Simulation summary

We ran r2SCAN linear response on VCo₂Pd (space group R3̄m, No. 166) (transition: Curie) and found that its mean-field Curie temperature from linear-response theory is 1275 K, its Curie-Weiss temperature from linear response is -1677 K, its linear-response magnon bandwidth W is 598 meV and its D_sw (linear response) is 1978 meV Å².